Q: What does r2SCAN meta-GGA give for NaLa3SiS7 (P63)?
A: The formation energy is -2.00 eV per atom.

Q: What does r2SCAN meta-GGA give for monoclinic KHo(SO4)2·H2O (P2_1/c, #14) (remark: 4f levels left out)?
A: The energy above hull is 0.0 meV/atom and the density is 3.73 g/cm³.

Task: estimate the r2SCAN meta-GGA result for TaNiPt6 (Fmmm).
Answer: net magnetic moment 0.00 μB per atom

Q: What does r2SCAN meta-GGA give for trigonal Y2ZrZn3 (P-3m1, #164)?
A: The mean spins with what they induce (Zr) is 1.28 μB.